First-principles data

When WCu2Al8 [C2/m] is calculated with GGA-PBEsol, the average volume per atom is 14.7 Å^3/atom.
When rhombohedral potassium bismuth hafnium oxide (KBiHf$_2$O$_6$) [R3] is calculated with HSE12s, the average volume per atom is 13.8 Å^3/atom.